| Formula | Symmetry | Case | Method | Remark | Result |
|---|---|---|---|---|---|
| FrCdCl₃ | P6₃/mmc, no. 194 | - | r2SCAN-L | - | cell volume per atom 30.7 A^3/atom |
| PbCd5S6 | R3 | - | AM05 | - | E_f -0.51 eV/atom |
| rock-salt BaO | - | - | AFQMC | - | cell volume per atom 21.2 A^3/atom |
| Ba₂CdH₆ | Fm3̄m, no. 225 | fixed Ba₂MgH₆ cell | r2SCAN meta-GGA | - | total (electronic + ionic) dielectric constant 18.6 |
| ordered VMo₀.₇₅W₀.₂₅ | Fmmm, no. 69 | - | r2SCAN meta-GGA | - | cell volume per atom 14.4 A^3/atom |
| Sr₂PdPtPb₆ | Amm2, no. 38 | fixed Sr₂PdPtSn₆ cell | DFT (PBEsol) | - | calculated band gap E_g 0.00 eV |
| BaRh2Zn | R-3m | - | r2SCAN meta-GGA | - | cell volume per atom 23.5 A^3/atom |
| Zn₄GeSe₅ | I4, no. 79 | - | HSEsol | - | calculated band gap E_g 1.22 eV |
| AuAg₂In | P4/mmm, no. 123 | - | DFT-LDA | - | E_f -0.13 eV/atom |
| La₂PtO₂ | I4/mmm, no. 139 | - | MS2 | - | calculated lowest direct band-gap energy E_dir 1.144 eV |
| SrPbNb₂O₈ | C2/m, no. 12 | - | DFT (PBEsol) | - | bulk modulus B 42 GPa |
| ZrTe2 | R-3m | +1.2% uniaxial strain along [11-20] | rVV10 | - | density of electronic states g(E) within roughly 0.2 eV on either side of the Fermi level 0.292 states/eV per atom; average Fermi velocity 4.435 10⁵ m/s; strain energy per atom 0.735 meV per atom; uniaxial stress σ (positive in tension) 0.660 GPa |
| L12 ZrRh₃ | - | - | DFT-LDA | - | lowest optical phonon frequency at Γ (imaginary shown as negative) 161.8 cm-1 |
| Zn₆HgSe₃Te₄ | R3m, no. 160 | - | Stillinger-Weber (force field) | without LO-TO splitting | highest optical phonon frequency at Γ 315 cm-1 |
| SnSi₆C₇ | I4̄m2, no. 119 | - | HSE06 hybrid DFT | - | calculated lowest direct band-gap energy E_dir 1.974 eV |
| Ca₂MgO₃ | P3̄m1, no. 164 | - | HSE06+BSE | - | exciton binding energy (lowest direct state) 0.863 eV; first bright exciton energy E_X 5.445 eV; refractive index at 589 nm including excitonic effects 1.948 |